Within r2SCAN+rVV10, AlCrS3 in Cmc2_1 (for T = 600 K) is found to have a median free path (heat carriers) of 58 nm, a median speed (heat carriers) of 3.4 km/s and a median lifetime (heat carriers) of 15 ps.
Within r2SCAN, cubic O3Tb2 (for T = 300 K) is found to have a median free path (heat carriers) of 150 nm, a median speed (heat carriers) of 2.6 km/s and a median lifetime (heat carriers) of 49 ps.
Within r2SCAN+rVV10, AuS in C2/m (for T = 600 K) is found to have a median free path (heat carriers) of 20 nm, a median speed (heat carriers) of 2.1 km/s and a median lifetime (heat carriers) of 9.5 ps.
Within r2SCAN, ordered Mg0.75Cd0.25O in Cmmm (for T = 600 K) is found to have a median free path (heat carriers) of 9.4 nm, a median speed (heat carriers) of 3.8 km/s and a median lifetime (heat carriers) of 2.7 ps.